compound & system & theory & remark & result \\
\hline
CHCHC* → CHC* + CH* on Ir(111) & - & rev-vdW-DF2 & not checked against measurements & reaction energy for separately adsorbed reactants and products 0.00 eV \\
amorphous Si3N4 surface with 4.3 NH2 nm⁻² and 4.3 NH nm⁻² & reaction N-H* + HfCp(NMe2)3 → N-Hf(C5H5)(NMe2)2* + HNMe2 (HfCp(NMe2)3 = (cyclopentadienyl)tris(dimethylamido)hafnium) at a full inhibitor layer of butylamine (bound by BuNH2 → C4H11N*; 1.7 per nm²), 1.16 nm² cell & ωB97M-V//r²SCAN+rVV10 & not checked against measurements; a spectator ligand has slipped on or left its metal; its edge-sharing tetrahedra may be unusually reactive; one patch of a glass that a learned potential made; the slab has a lower form & final-state energy with products adsorbed, relative to reactants at infinite separation -0.71 eV \\
BH2N(C(CH3)(NCH3))(CH3)* → Me-amd* + BH2* on the Ru(0001) surface & Me-amd: N,N'-dimethylacetamidinate & r²SCAN+rVV10//rev-vdW-DF2 & not checked against measurements & reaction energy for separately adsorbed reactants and products 0.54 eV \\
the reaction SiF* → F* + Si* on Mo(321) & - & RPBE//rev-vdW-DF2 & not checked against measurements & reaction energy for separately adsorbed reactants and products -0.64 eV \\
H-covered Si(001)-(2×1) with rebonded SB step edges, apart from the reacting sites & reaction AsH2* + H* → AsH* + H2(g) (elimination from an adsorbed fragment; the group's H leaves with the other site's H) at two neighbouring rebonded atoms at a step's foot (Si-AsH2 and Si-H), 4.73 nm² cell & r²SCAN+rVV10 & not checked against measurements; the path's product lies well above the lowest & reaction energy with products still adsorbed 2.00 eV \\
scission of surface-bound Ir(C2H5)(CO)3 into surface-bound Ir(CO)3 and C2H5 on the Al/Ir termination of IrAl(110) & - & optB88-vdW//rev-vdW-DF2 & this method puts whole depositions too far uphill & reaction energy for separately adsorbed reactants and products -0.11 eV \\
clean tungsten (110) surface & reaction SiH3(NiPr2) → SiH2(NiPr2)* + H* (SiH3(NiPr2) = (diisopropylamino)silane) at a full inhibitor layer of butanethiol (bound by BuSH → C4H9* + S* + ½ H2; 2.7 per nm²), 1.48 nm² cell & optB88-vdW//r²SCAN+rVV10 & not checked against measurements; the inhibitors move aside, over an unknown barrier & final-state energy with products adsorbed, relative to reactants at infinite separation -2.19 eV \\
a-TiO2 (4.1 OH/nm²) & reaction HfCp(OMe)3 → Hf(C5H5)(OMe)2* + OMe* (HfCp(OMe)3 = (cyclopentadienyl)trimethoxohafnium), 1.46 nm² cell & ωB97M-V//r²SCAN+rVV10 & not checked against measurements; one patch of a glass that a learned potential made & final-state energy with products adsorbed, relative to reactants at infinite separation -1.80 eV \\